Relaxed structures from a DFT study of these cases:
- O on N's site with added H near the interface of pseudomorphic Al0.25Ga0.75N on GaN(0001)
- O on N's site near the interface of pseudomorphic Al0.25Ga0.75N on GaN(0001)

They can include metastable forms and reference structures, such as a clean host or a free molecule. Learned potentials proposed many of the starting structures, and made any amorphous part.

A periodic cell (Al20Ga140HN159O, charge +2), relaxed in r2SCAN:
321
Lattice="12.7344 0 0 0 11.0283 0 0 0 25.7721" pbc="T T T"
N 0.002 1.841 0.717
N 3.186 1.838 0.667
N 6.37 1.841 0.712
N 9.553 1.84 0.669
N 1.592 4.595 0.72
N 4.781 4.594 0.711
N 7.961 4.596 0.713
N 11.146 4.595 0.717
N 0.002 7.354 0.672
N 3.187 7.356 0.716
N 6.372 7.354 0.665
N 9.553 7.356 0.713
N 1.595 10.111 0.712
N 4.778 10.111 0.71
N 7.963 10.11 0.712
N 11.142 10.111 0.713
Ga 1.6 0.924 1.323
Ga 4.775 0.923 1.323
Ga 7.965 0.923 1.325
Ga 11.137 0.923 1.325
Ga 0 3.676 1.335
Ga 3.191 3.669 1.319
Ga 6.372 3.676 1.336
Ga 9.551 3.671 1.326
Ga 1.59 6.439 1.323
Ga 4.788 6.436 1.318
Ga 7.957 6.437 1.325
Ga 11.147 6.438 1.323
Ga 0.001 9.19 1.321
Ga 3.188 9.197 1.33
Ga 6.371 9.186 1.324
Ga 9.552 9.192 1.337
N 1.597 0.922 3.293
N 4.779 0.923 3.288
N 7.964 0.922 3.29
N 11.142 0.922 3.295
N 0 3.676 3.309
N 3.193 3.672 3.289
N 6.373 3.677 3.297
N 9.555 3.676 3.295
N 1.597 6.438 3.302
N 4.789 6.433 3.284
N 7.962 6.435 3.291
N 11.145 6.436 3.294
N 0.002 9.195 3.289
N 3.188 9.2 3.292
N 6.371 9.19 3.289
N 9.553 9.193 3.299
Ga 0.002 1.829 3.904
Ga 3.192 1.835 3.915
Ga 6.372 1.839 3.915
Ga 9.55 1.839 3.919
Ga 1.605 4.588 3.884
Ga 4.785 4.596 3.909
Ga 7.962 4.598 3.915
Ga 11.138 4.601 3.907
Ga 3.208 7.364 3.88
Ga 6.376 7.356 3.916
Ga 9.549 7.356 3.913
Ga 12.729 7.363 3.9
Ga 1.594 10.112 3.91
Ga 4.785 10.115 3.911
Ga 7.96 10.113 3.916
Ga 11.142 10.111 3.915
N 0.004 1.838 5.894
N 3.188 1.837 5.881
N 6.371 1.84 5.879
N 9.552 1.841 5.883
N 1.603 4.592 5.882
N 4.78 4.595 5.879
N 7.965 4.597 5.882
N 11.149 4.602 5.901
N 0.009 7.359 5.878
N 3.221 7.372 5.86
N 6.376 7.353 5.881
N 9.556 7.356 5.883
N 1.592 10.113 5.881
N 4.782 10.113 5.878
N 7.961 10.112 5.88
N 11.146 10.112 5.883
Ga 1.641 6.46 6.345
Ga 0.004 3.672 6.403
Ga 1.604 0.918 6.505
Ga 4.786 0.919 6.506
Ga 7.958 0.918 6.511
Ga 11.133 0.918 6.505
Ga 3.203 3.667 6.5
Ga 6.375 3.673 6.507
Ga 9.545 3.673 6.508
Ga 4.796 6.429 6.495
Ga 7.963 6.433 6.507
Ga 11.139 6.451 6.499
Ga 0.001 9.201 6.506
Ga 3.192 9.209 6.492
Ga 6.372 9.192 6.508
Ga 9.548 9.196 6.509
H 0.562 5.935 8.033
N 1.432 6.326 8.421
N 1.591 0.934 8.469
N 4.776 0.909 8.467
N 7.959 0.918 8.47
N 11.137 0.941 8.467
O 0.012 3.678 8.485
N 3.193 3.652 8.465
N 6.368 3.671 8.47
N 9.562 3.677 8.47
N 4.748 6.42 8.46
N 7.953 6.427 8.468
N 11.16 6.438 8.476
N 3.161 9.187 8.46
N 6.36 9.183 8.468
N 9.548 9.192 8.473
N 12.725 9.222 8.472
Ga 3.202 1.813 9.122
Ga 6.369 1.83 9.115
Ga 9.535 1.839 9.12
Ga 12.728 1.755 9.141
Ga 4.791 4.583 9.12
Ga 7.95 4.594 9.116
Ga 3.27 7.412 9.136
Ga 6.37 7.352 9.11
Ga 9.525 7.36 9.116
Ga 1.585 10.121 9.124
Ga 4.785 10.112 9.114
Ga 7.949 10.11 9.114
Ga 11.117 10.129 9.119
Ga 1.692 4.529 9.198
Ga 11.065 4.636 9.152
Ga 12.642 7.468 9.207
N 3.156 7.337 11.044
N 3.181 1.834 11.064
N 6.361 1.831 11.065
N 9.544 1.839 11.063
N 12.73 1.843 11.061
N 1.588 4.583 11.087
N 4.765 4.591 11.065
N 7.958 4.594 11.064
N 11.144 4.595 11.067
N 6.353 7.346 11.055
N 9.544 7.347 11.064
N 12.721 7.366 11.102
N 1.58 10.115 11.068
N 4.766 10.101 11.061
N 7.948 10.107 11.064
N 11.138 10.116 11.067
Ga 1.596 0.922 11.729
Ga 4.775 0.912 11.721
Ga 7.952 0.915 11.719
Ga 11.125 0.921 11.727
Ga 3.199 3.657 11.743
Ga 6.366 3.669 11.708
Ga 9.536 3.668 11.726
Ga 12.72 3.668 11.729
Ga 1.574 6.434 11.734
Ga 4.774 6.424 11.719
Ga 7.947 6.431 11.718
Ga 11.122 6.437 11.742
Ga 3.172 9.196 11.711
Ga 6.361 9.184 11.716
Ga 9.54 9.191 11.709
Ga 12.724 9.215 11.748
N 6.362 3.675 13.644
N 3.175 9.185 13.642
N 9.546 9.189 13.645
N 1.617 0.937 13.671
N 4.739 0.933 13.668
N 7.985 0.936 13.668
N 11.108 0.938 13.67
N 3.179 3.638 13.678
N 9.547 3.641 13.669
N 12.728 3.675 13.652
N 1.554 6.448 13.669
N 11.166 6.449 13.677
N 4.796 6.45 13.662
N 7.921 6.45 13.666
N 6.361 9.152 13.665
N 12.728 9.158 13.682
Al 3.181 1.833 14.291
Ga 6.363 1.836 14.298
Al 9.544 1.837 14.286
Ga 12.729 1.835 14.308
Ga 1.587 4.592 14.308
Ga 4.775 4.594 14.303
Ga 7.952 4.595 14.299
Ga 11.135 4.593 14.309
Ga 3.179 7.351 14.303
Al 6.361 7.352 14.281
Ga 9.539 7.354 14.303
Al 12.727 7.353 14.291
Ga 1.589 10.109 14.307
Ga 4.771 10.105 14.297
Ga 7.952 10.108 14.297
Ga 11.131 10.111 14.306
N 3.18 1.837 16.173
N 9.547 1.838 16.171
N 6.363 1.873 16.244
N 12.731 1.873 16.249
N 1.557 4.577 16.248
N 4.803 4.577 16.246
N 7.924 4.577 16.244
N 11.17 4.576 16.25
N 3.179 7.387 16.246
N 6.362 7.351 16.167
N 9.546 7.388 16.247
N 12.731 7.351 16.173
N 1.62 10.091 16.248
N 4.739 10.089 16.243
N 7.985 10.09 16.243
N 11.106 10.092 16.249
Ga 1.595 0.923 16.864
Ga 4.766 0.921 16.859
Ga 7.961 0.922 16.858
Ga 11.131 0.923 16.863
Ga 3.181 3.667 16.861
Al 6.364 3.675 16.854
Ga 9.545 3.667 16.861
Al 12.73 3.675 16.859
Ga 1.581 6.437 16.863
Ga 4.779 6.437 16.86
Ga 7.947 6.436 16.859
Ga 11.144 6.437 16.862
Al 3.18 9.19 16.856
Ga 6.363 9.181 16.857
Al 9.545 9.19 16.855
Ga 12.73 9.183 16.861
N 6.364 3.676 18.739
N 12.732 3.676 18.743
N 3.181 9.19 18.741
N 9.548 9.19 18.741
N 1.622 0.938 18.812
N 4.74 0.937 18.808
N 7.99 0.938 18.808
N 11.107 0.938 18.811
N 3.181 3.638 18.81
N 9.548 3.638 18.81
N 1.556 6.452 18.811
N 4.806 6.452 18.809
N 7.923 6.452 18.808
N 11.173 6.452 18.811
N 6.364 9.152 18.807
N 12.732 9.152 18.81
Al 3.182 1.838 19.416
Ga 6.365 1.845 19.416
Al 9.548 1.838 19.416
Ga 12.732 1.845 19.42
Ga 1.584 4.591 19.42
Ga 4.779 4.592 19.418
Ga 7.95 4.592 19.417
Ga 11.146 4.592 19.419
Ga 3.182 7.359 19.419
Al 6.365 7.352 19.415
Ga 9.548 7.359 19.418
Al 12.732 7.352 19.418
Ga 1.595 10.105 19.419
Ga 4.768 10.105 19.417
Ga 7.962 10.106 19.416
Ga 11.134 10.106 19.418
N 3.183 1.839 21.303
N 9.55 1.839 21.303
N -0.001 7.352 21.304
N 6.367 7.353 21.302
N -0.001 1.877 21.374
N 6.367 1.876 21.371
N 1.558 4.577 21.375
N 4.807 4.577 21.373
N 7.926 4.577 21.372
N 11.175 4.577 21.374
N 3.183 7.39 21.374
N 9.55 7.39 21.372
N 1.624 10.091 21.374
N 4.742 10.091 21.372
N 7.991 10.091 21.371
N 11.109 10.091 21.373
Ga 1.598 0.924 21.974
Ga 4.769 0.923 21.973
Ga 7.965 0.923 21.973
Ga 11.135 0.923 21.975
Al -0.001 3.677 21.977
Ga 3.183 3.669 21.975
Al 6.367 3.676 21.974
Ga 9.55 3.669 21.974
Ga 1.585 6.437 21.976
Ga 4.782 6.438 21.974
Ga 7.952 6.437 21.973
Ga 11.148 6.438 21.975
Ga -0.001 9.183 21.975
Al 3.183 9.191 21.975
Ga 6.367 9.183 21.973
Al 9.55 9.191 21.974
N 1.627 0.941 23.933
N 4.742 0.94 23.931
N 7.995 0.94 23.932
N 11.108 0.94 23.933
N 3.184 3.637 23.934
N 9.552 3.637 23.933
N 0.001 3.677 23.872
N 6.369 3.677 23.868
N 1.558 6.454 23.935
N 4.811 6.455 23.933
N 7.926 6.454 23.931
N 11.178 6.454 23.934
N 0 9.151 23.934
N 3.184 9.191 23.87
N 6.369 9.151 23.93
N 9.551 9.191 23.869
Ga 0.001 1.843 24.527
Al 3.185 1.838 24.535
Ga 6.369 1.843 24.525
Al 9.551 1.839 24.537
Ga 1.589 4.594 24.528
Ga 4.781 4.594 24.524
Ga 7.957 4.594 24.526
Ga 11.146 4.594 24.527
Al 0.001 7.353 24.538
Ga 3.185 7.357 24.526
Al 6.37 7.354 24.534
Ga 9.551 7.358 24.526
Ga 1.596 10.109 24.524
Ga 4.774 10.109 24.524
Ga 7.963 10.109 24.526
Ga 11.139 10.108 24.526

A periodic cell (Al20Ga140HN159O, charge +1, net moment 1 μB), relaxed in r2SCAN:
321
Lattice="12.7344 0 0 0 11.0283 0 0 0 25.7721" pbc="T T T"
N 3.188 1.835 0.653
N 6.366 1.841 0.71
N 9.543 1.835 0.653
N 12.733 1.836 0.707
N 1.592 4.596 0.707
N 4.781 4.597 0.704
N 7.951 4.597 0.704
N 11.14 4.596 0.707
N -0.001 7.358 0.653
N 3.188 7.357 0.704
N 6.366 7.353 0.666
N 9.543 7.357 0.704
N 1.594 10.102 0.703
N 4.774 10.108 0.711
N 7.958 10.108 0.711
N 11.138 10.102 0.703
Ga 1.605 0.915 1.308
Ga 4.772 0.921 1.329
Ga 7.96 0.921 1.329
Ga 11.126 0.915 1.308
Ga 3.192 3.666 1.309
Ga 6.366 3.676 1.341
Ga 9.539 3.666 1.309
Ga 12.733 3.676 1.322
Ga 1.587 6.447 1.308
Ga 4.78 6.436 1.329
Ga 7.951 6.436 1.329
Ga 11.145 6.447 1.308
Ga 3.185 9.19 1.341
Ga 6.366 9.184 1.332
Ga 9.547 9.19 1.341
Ga 12.733 9.187 1.326
N 1.609 0.909 3.264
N 4.774 0.919 3.291
N 7.957 0.919 3.291
N 11.122 0.909 3.264
N 3.2 3.665 3.264
N 6.366 3.675 3.298
N 9.532 3.665 3.264
N 12.733 3.676 3.29
N 4.776 6.433 3.291
N 7.956 6.433 3.291
N 1.59 6.455 3.264
N 11.141 6.455 3.264
N 3.185 9.191 3.298
N 6.366 9.187 3.292
N 9.546 9.191 3.298
N 12.733 9.192 3.289
Ga 12.733 1.799 3.84
Ga 1.624 4.615 3.84
Ga 11.108 4.615 3.84
Ga 3.185 1.837 3.918
Ga 6.366 1.836 3.923
Ga 9.547 1.837 3.918
Ga 4.777 4.595 3.921
Ga 7.954 4.595 3.921
Ga 3.186 7.354 3.921
Ga 6.366 7.352 3.927
Ga 9.546 7.354 3.921
Ga 12.733 7.355 3.917
Ga 1.593 10.106 3.92
Ga 4.777 10.11 3.923
Ga 7.954 10.11 3.923
Ga 11.138 10.106 3.92
N 12.733 1.786 5.794
N 1.635 4.621 5.794
N 11.097 4.621 5.794
N 3.177 1.84 5.884
N 6.366 1.836 5.884
N 9.554 1.84 5.884
N 4.774 4.593 5.885
N 7.958 4.593 5.885
N -0.001 7.348 5.883
N 3.181 7.353 5.885
N 6.366 7.352 5.887
N 9.551 7.353 5.885
N 1.591 10.109 5.885
N 4.774 10.111 5.884
N 7.957 10.111 5.884
N 11.141 10.109 5.885
Ga 12.733 3.676 6.151
Ga 1.585 0.922 6.502
Ga 4.773 0.92 6.516
Ga 7.958 0.92 6.516
Ga 11.147 0.922 6.502
Ga 3.176 3.679 6.502
Ga 6.366 3.673 6.512
Ga 9.555 3.679 6.502
Ga 1.591 6.427 6.502
Ga 4.774 6.432 6.515
Ga 7.957 6.432 6.515
Ga 11.141 6.427 6.502
Ga 3.184 9.191 6.512
Ga 6.366 9.192 6.517
Ga 9.547 9.191 6.512
Ga 12.733 9.189 6.514
H -0.001 3.676 7.91
N 1.58 0.931 8.476
N 4.768 0.923 8.477
N 7.963 0.923 8.477
N 11.151 0.93 8.476
N 3.166 3.677 8.475
N 6.366 3.671 8.475
N 9.566 3.677 8.475
N 1.584 6.42 8.476
N 4.772 6.431 8.476
N 7.96 6.431 8.476
N 11.148 6.42 8.475
N 3.183 9.193 8.475
N 6.366 9.192 8.476
N 9.549 9.193 8.475
N 12.733 9.186 8.478
O 12.733 3.676 9.009
Ga 3.184 1.836 9.126
Ga 6.366 1.833 9.118
Ga 9.547 1.836 9.126
Ga 4.787 4.596 9.116
Ga 7.944 4.596 9.116
Ga 3.192 7.363 9.117
Ga 6.366 7.355 9.114
Ga 9.539 7.363 9.117
Ga 12.733 7.353 9.127
Ga 1.596 10.097 9.118
Ga 4.778 10.113 9.117
Ga 7.953 10.113 9.117
Ga 11.136 10.097 9.118
Ga 12.733 1.678 9.242
Ga 1.73 4.676 9.242
Ga 11.002 4.676 9.242
N 3.179 1.84 11.076
N 6.366 1.835 11.072
N 9.553 1.84 11.076
N 12.733 1.81 11.145
N 1.615 4.61 11.145
N 4.771 4.594 11.071
N 7.96 4.594 11.071
N 11.117 4.61 11.145
N -0.001 7.35 11.076
N 3.181 7.35 11.071
N 6.366 7.351 11.065
N 9.55 7.35 11.071
N 1.59 10.111 11.073
N 4.777 10.111 11.071
N 7.955 10.111 11.071
N 11.142 10.111 11.073
Ga 4.776 0.918 11.72
Ga 7.955 0.918 11.72
Ga 6.366 3.675 11.708
Ga 12.733 3.676 11.732
Ga 4.777 6.434 11.718
Ga 7.954 6.434 11.718
Ga 3.187 9.191 11.709
Ga 6.366 9.187 11.716
Ga 9.544 9.191 11.709
Ga 12.733 9.193 11.724
Ga 1.611 0.905 11.757
Ga 11.12 0.905 11.757
Ga 3.204 3.666 11.756
Ga 9.527 3.665 11.756
Ga 1.593 6.458 11.757
Ga 11.138 6.458 11.757
N 1.627 0.934 13.698
N 4.744 0.937 13.675
N 7.988 0.937 13.675
N 11.104 0.933 13.698
N 3.188 3.637 13.697
N 9.544 3.637 13.697
N 6.365 3.676 13.651
N 12.733 3.676 13.666
N 7.927 6.45 13.673
N 1.559 6.458 13.698
N 4.805 6.45 13.673
N 11.172 6.458 13.698
N 3.183 9.19 13.651
N 6.366 9.154 13.671
N 9.548 9.19 13.651
N 12.733 9.156 13.678
Al 3.189 1.835 14.301
Ga 6.366 1.839 14.299
Al 9.543 1.835 14.301
Ga 12.733 1.836 14.31
Ga 1.592 4.596 14.309
Ga 4.78 4.598 14.306
Ga 7.952 4.597 14.306
Ga 11.139 4.596 14.309
Ga 3.189 7.356 14.306
Al 6.366 7.353 14.282
Ga 9.543 7.356 14.306
Al 12.733 7.359 14.302
Ga 1.593 10.103 14.308
Ga 4.775 10.109 14.297
Ga 7.956 10.109 14.297
Ga 11.138 10.103 14.308
N 3.185 1.837 16.185
N 9.547 1.837 16.185
N 6.366 1.874 16.249
N -0.001 7.354 16.186
N 6.366 7.352 16.171
N 4.743 10.091 16.248
N 7.988 10.091 16.248
N 12.733 1.873 16.257
N 1.56 4.577 16.256
N 4.807 4.579 16.254
N 7.925 4.578 16.254
N 11.171 4.578 16.256
N 3.185 7.389 16.254
N 9.547 7.389 16.254
N 1.622 10.089 16.256
N 11.11 10.089 16.256
Ga 1.597 0.922 16.863
Ga 4.77 0.921 16.861
Ga 7.961 0.921 16.861
Ga 11.134 0.922 16.863
Ga 3.184 3.669 16.862
Al 6.366 3.675 16.856
Ga 9.547 3.669 16.862
Al 12.733 3.676 16.858
Ga 1.586 6.438 16.862
Ga 4.783 6.438 16.86
Ga 7.949 6.438 16.86
Ga 11.146 6.438 16.862
Al 3.184 9.191 16.857
Ga 6.366 9.182 16.856
Al 9.547 9.191 16.857
Ga 12.733 9.184 16.866
N 6.366 3.675 18.743
N 12.733 3.676 18.745
N 3.183 9.19 18.743
N 9.548 9.19 18.743
N 1.623 0.938 18.813
N 4.742 0.937 18.812
N 7.99 0.937 18.812
N 11.108 0.938 18.813
N 3.183 3.638 18.813
N 9.549 3.638 18.813
N 1.558 6.452 18.813
N 4.808 6.452 18.811
N 7.924 6.452 18.811
N 11.173 6.452 18.813
N 6.366 9.152 18.808
N 12.733 9.153 18.815
Al 3.183 1.838 19.415
Ga 6.366 1.844 19.417
Al 9.549 1.838 19.415
Ga 12.733 1.845 19.418
Ga 1.585 4.592 19.418
Ga 4.78 4.592 19.417
Ga 7.951 4.592 19.417
Ga 11.146 4.592 19.418
Ga 3.183 7.359 19.417
Al 6.366 7.353 19.415
Ga 9.548 7.359 19.417
Al 12.733 7.352 19.416
Ga 1.597 10.106 19.418
Ga 4.77 10.105 19.416
Ga 7.962 10.105 19.416
Ga 11.134 10.106 19.418
N 3.183 1.838 21.302
N 9.549 1.838 21.302
N -0.001 7.351 21.302
N 6.366 7.353 21.3
N 6.366 1.876 21.37
N 12.733 1.876 21.372
N 1.558 4.576 21.372
N 4.807 4.577 21.371
N 7.924 4.577 21.371
N 11.174 4.576 21.372
N 3.183 7.39 21.371
N 9.549 7.39 21.371
N 1.624 10.09 21.371
N 4.742 10.09 21.37
N 7.989 10.09 21.37
N 11.107 10.09 21.371
Ga 1.597 0.922 21.972
Ga 4.769 0.922 21.972
Ga 7.963 0.922 21.972
Ga 11.134 0.922 21.971
Ga 3.183 3.669 21.971
Al 6.366 3.675 21.973
Ga 9.548 3.669 21.971
Al 12.733 3.676 21.974
Ga 1.585 6.437 21.971
Ga 4.782 6.438 21.972
Ga 7.95 6.437 21.972
Ga 11.147 6.437 21.971
Al 3.184 9.19 21.973
Ga 6.366 9.182 21.974
Al 9.548 9.19 21.973
Ga 12.733 9.183 21.969
N 1.626 0.938 23.928
N 4.742 0.937 23.927
N 7.99 0.938 23.927
N 11.106 0.938 23.928
N 3.184 3.636 23.928
N 9.548 3.636 23.928
N 6.366 3.675 23.863
N 12.733 3.676 23.866
N 1.557 6.454 23.928
N 4.811 6.454 23.927
N 7.921 6.454 23.927
N 11.174 6.454 23.928
N 6.366 9.15 23.93
N 3.184 9.191 23.864
N 9.547 9.191 23.864
N 12.733 9.151 23.923
Al 3.185 1.836 24.529
Ga 6.366 1.842 24.527
Al 9.546 1.836 24.529
Ga 12.733 1.841 24.522
Ga 1.588 4.594 24.522
Ga 4.781 4.595 24.523
Ga 7.951 4.594 24.523
Ga 11.143 4.594 24.522
Ga 3.186 7.358 24.523
Al 6.366 7.353 24.538
Ga 9.546 7.358 24.523
Al 12.733 7.354 24.528
Ga 1.595 10.104 24.522
Ga 4.771 10.107 24.528
Ga 7.96 10.107 24.528
Ga 11.137 10.104 24.522

A periodic cell (Al20Ga140HN159O), relaxed in r2SCAN:
321
Lattice="12.7344 0 0 0 11.0283 0 0 0 25.7721" pbc="T T T"
N 3.187 1.84 0.66
N 6.363 1.839 0.711
N 9.543 1.833 0.652
N 12.732 1.833 0.702
N 1.586 4.591 0.706
N 4.768 4.59 0.717
N 7.945 4.593 0.704
N 11.136 4.595 0.702
N 3.178 7.346 0.716
N 6.36 7.348 0.668
N 0.003 7.352 0.659
N 9.539 7.356 0.701
N 1.592 10.097 0.701
N 4.769 10.104 0.713
N 7.955 10.106 0.709
N 11.137 10.1 0.7
Ga 1.604 0.912 1.312
Ga 4.768 0.919 1.337
Ga 7.959 0.919 1.334
Ga 11.128 0.914 1.317
Ga 3.173 3.668 1.344
Ga 9.538 3.665 1.318
Ga 12.728 3.673 1.332
Ga 1.58 6.428 1.343
Ga 4.775 6.431 1.342
Ga 7.948 6.432 1.337
Ga 11.141 6.446 1.313
Ga 3.18 9.182 1.349
Ga 6.363 9.181 1.338
Ga 9.546 9.19 1.347
Ga 12.73 9.183 1.333
Ga 6.36 3.674 1.352
N 1.615 0.901 3.255
N 4.772 0.914 3.293
N 7.954 0.918 3.287
N 11.127 0.91 3.264
N 3.163 3.672 3.306
N 6.355 3.674 3.305
N 9.53 3.668 3.265
N 12.716 3.667 3.279
N 1.578 6.417 3.305
N 4.77 6.426 3.298
N 7.951 6.429 3.294
N 11.137 6.462 3.256
N 3.182 9.175 3.302
N 6.364 9.182 3.294
N 9.545 9.194 3.297
N 12.73 9.19 3.29
Ga 0.008 1.804 3.859
Ga 3.182 1.831 3.929
Ga 6.364 1.833 3.93
Ga 9.549 1.838 3.923
Ga 4.761 4.589 3.938
Ga 7.955 4.589 3.938
Ga 11.115 4.619 3.86
Ga 3.174 7.337 3.936
Ga 6.361 7.346 3.936
Ga 9.543 7.356 3.925
Ga 12.726 7.354 3.928
Ga 1.592 10.102 3.924
Ga 4.772 10.102 3.93
Ga 7.954 10.11 3.929
Ga 11.138 10.114 3.935
Ga 1.558 4.576 3.953
N 0.051 1.749 5.773
N 11.087 4.683 5.774
N 3.193 1.832 5.887
N 6.364 1.834 5.888
N 9.545 1.836 5.872
N 1.502 4.543 5.939
N 4.748 4.583 5.897
N 7.957 4.585 5.895
N 3.165 7.323 5.895
N 6.358 7.344 5.892
N 9.534 7.371 5.884
N 12.732 7.362 5.886
N 1.602 10.089 5.883
N 4.771 10.098 5.888
N 7.951 10.112 5.886
N 11.139 10.124 5.893
Ga 12.567 3.58 6.425
Ga 1.606 0.902 6.493
Ga 4.779 0.912 6.521
Ga 7.963 0.923 6.515
Ga 11.166 0.965 6.529
Ga 3.145 3.665 6.529
Ga 6.361 3.673 6.521
Ga 9.594 3.675 6.528
Ga 1.562 6.404 6.528
Ga 4.767 6.422 6.526
Ga 7.957 6.425 6.519
Ga 11.131 6.454 6.493
Ga 3.181 9.17 6.519
Ga 6.367 9.185 6.521
Ga 9.549 9.204 6.52
Ga 12.729 9.199 6.518
H 11.412 2.91 7.365
N 1.581 0.942 8.465
N 4.774 0.922 8.48
N 7.965 0.92 8.476
N 11.149 0.889 8.507
N 3.187 3.677 8.491
N 6.364 3.674 8.482
N 9.53 3.694 8.506
N 1.597 6.436 8.49
N 4.774 6.435 8.485
N 7.956 6.434 8.479
N 11.158 6.411 8.465
N 0.003 9.184 8.48
N 3.182 9.2 8.48
N 6.368 9.194 8.479
N 9.552 9.179 8.482
O 0.105 3.736 8.769
Ga 3.186 1.838 9.12
Ga 6.372 1.835 9.116
Ga 9.556 1.839 9.112
Ga 12.727 1.803 9.146
Ga 4.787 4.596 9.12
Ga 7.944 4.603 9.127
Ga 11.109 4.606 9.145
Ga 9.552 7.341 9.111
Ga 0.003 7.351 9.119
Ga 3.192 7.368 9.12
Ga 6.37 7.357 9.114
Ga 1.587 10.116 9.112
Ga 4.78 10.114 9.115
Ga 7.962 10.109 9.114
Ga 11.142 10.088 9.128
Ga 1.699 4.657 9.204
N 0.004 1.837 11.086
N 3.186 1.841 11.073
N 6.371 1.837 11.074
N 9.555 1.839 11.07
N 1.625 4.614 11.131
N 4.78 4.599 11.078
N 7.961 4.6 11.084
N 11.144 4.598 11.086
N 9.556 7.346 11.07
N 0.005 7.352 11.073
N 3.189 7.358 11.077
N 6.371 7.355 11.069
N 1.592 10.116 11.07
N 4.782 10.114 11.072
N 7.961 10.111 11.072
N 11.148 10.105 11.085
Ga 1.6 0.92 11.723
Ga 4.779 0.921 11.714
Ga 7.964 0.92 11.712
Ga 11.139 0.917 11.719
Ga 0.012 3.683 11.705
Ga 3.206 3.671 11.741
Ga 6.372 3.676 11.708
Ga 9.549 3.673 11.719
Ga 4.782 6.438 11.715
Ga 7.96 6.437 11.716
Ga 11.148 6.439 11.722
Ga 1.6 6.455 11.74
Ga 0.004 9.19 11.717
Ga 3.188 9.198 11.702
Ga 6.37 9.191 11.712
Ga 9.552 9.187 11.703
N 3.186 9.194 13.649
N 9.552 9.19 13.65
N 1.627 0.939 13.678
N 4.747 0.938 13.673
N 7.992 0.938 13.672
N 11.114 0.938 13.676
N 3.192 3.639 13.691
N 9.553 3.641 13.676
N 0.005 3.678 13.651
N 6.37 3.676 13.653
N 1.565 6.459 13.69
N 4.809 6.453 13.675
N 7.931 6.453 13.675
N 11.177 6.453 13.678
N 0.004 9.156 13.676
N 6.369 9.156 13.672
Ga 0.002 1.84 14.292
Al 3.189 1.836 14.286
Ga 6.37 1.839 14.291
Al 9.552 1.839 14.279
Ga 1.596 4.597 14.295
Ga 4.783 4.598 14.298
Ga 7.961 4.597 14.291
Ga 11.146 4.596 14.292
Al 0.001 7.356 14.286
Ga 3.19 7.358 14.297
Al 6.37 7.354 14.278
Ga 9.552 7.354 14.293
Ga 1.595 10.11 14.294
Ga 4.778 10.111 14.29
Ga 7.961 10.11 14.29
Ga 11.144 10.109 14.291
N 3.186 1.837 16.176
N 9.552 1.838 16.171
N 0.002 1.874 16.246
N 6.369 1.874 16.246
N 1.563 4.578 16.248
N 7.929 4.578 16.246
N 11.175 4.578 16.246
N 0 7.353 16.176
N 3.187 7.39 16.25
N 6.369 7.353 16.17
N 9.552 7.388 16.247
N 1.624 10.092 16.248
N 4.746 10.092 16.245
N 7.991 10.092 16.245
N 11.112 10.091 16.245
N 4.809 4.579 16.251
Al 0.001 3.676 16.848
Al 6.369 3.676 16.848
Al 3.185 9.192 16.849
Al 9.551 9.191 16.846
Ga 1.599 0.923 16.853
Ga 4.772 0.922 16.853
Ga 7.966 0.923 16.851
Ga 11.137 0.923 16.85
Ga 3.185 3.669 16.853
Ga 9.552 3.669 16.851
Ga 1.587 6.438 16.852
Ga 4.784 6.438 16.854
Ga 7.953 6.437 16.851
Ga 11.149 6.437 16.852
Ga 0 9.184 16.853
Ga 6.368 9.184 16.851
N -0.001 3.676 18.737
N 6.367 3.675 18.737
N 3.184 9.19 18.738
N 9.55 9.19 18.736
N 1.625 0.938 18.807
N 4.742 0.937 18.807
N 7.991 0.938 18.805
N 11.109 0.938 18.805
N 3.184 3.637 18.807
N 9.55 3.638 18.805
N 1.559 6.452 18.807
N 4.808 6.452 18.807
N 7.925 6.452 18.806
N 11.175 6.452 18.806
N 0 9.152 18.807
N 6.366 9.151 18.805
Ga 0 1.844 19.411
Al 3.184 1.837 19.41
Ga 6.367 1.844 19.412
Al 9.55 1.837 19.409
Ga 1.586 4.591 19.411
Ga 4.781 4.592 19.412
Ga 7.952 4.591 19.411
Ga 11.148 4.591 19.411
Al 0 7.351 19.409
Ga 3.184 7.358 19.412
Al 6.367 7.352 19.411
Ga 9.55 7.358 19.411
Ga 1.598 10.105 19.412
Ga 4.77 10.105 19.413
Ga 7.964 10.105 19.41
Ga 11.136 10.105 19.41
N 3.183 1.837 21.297
N 9.548 1.837 21.296
N -0.001 7.35 21.296
N 6.364 7.351 21.298
N -0.001 1.874 21.366
N 6.365 1.875 21.367
N 1.557 4.574 21.366
N 4.806 4.575 21.367
N 7.923 4.575 21.366
N 11.173 4.575 21.366
N 3.183 7.388 21.367
N 9.548 7.389 21.366
N 1.624 10.088 21.367
N 4.741 10.088 21.368
N 7.989 10.089 21.366
N 11.107 10.088 21.365
Ga 1.598 0.921 21.971
Ga 4.768 0.921 21.972
Ga 7.962 0.921 21.97
Ga 11.134 0.921 21.969
Ga 3.182 3.667 21.971
Al 6.364 3.675 21.973
Ga 9.547 3.667 21.97
Al 12.732 3.675 21.971
Ga 1.584 6.435 21.971
Ga 4.78 6.435 21.975
Ga 7.949 6.436 21.971
Ga 11.147 6.436 21.971
Al 3.183 9.187 21.973
Ga 6.365 9.181 21.974
Al 9.547 9.189 21.97
Ga 12.732 9.181 21.968
N 1.626 0.936 23.926
N 4.738 0.935 23.927
N 7.988 0.936 23.924
N 11.104 0.936 23.922
N 3.18 3.634 23.925
N 9.545 3.634 23.923
N 6.361 3.674 23.864
N 12.731 3.674 23.861
N 4.806 6.45 23.93
N 1.555 6.45 23.925
N 7.918 6.452 23.924
N 11.174 6.454 23.925
N 6.363 9.147 23.928
N 12.731 9.147 23.921
N 3.183 9.185 23.864
N 9.545 9.189 23.859
Al 3.183 1.838 24.536
Ga 6.364 1.841 24.531
Al 9.545 1.835 24.531
Ga 12.731 1.839 24.524
Ga 1.585 4.591 24.528
Ga 4.774 4.59 24.535
Ga 7.948 4.592 24.527
Ga 11.141 4.591 24.524
Al 6.362 7.349 24.542
Al -0.001 7.351 24.535
Ga 3.18 7.352 24.535
Ga 9.543 7.356 24.525
Ga 1.593 10.101 24.525
Ga 4.768 10.104 24.532
Ga 7.959 10.105 24.53
Ga 11.135 10.102 24.524
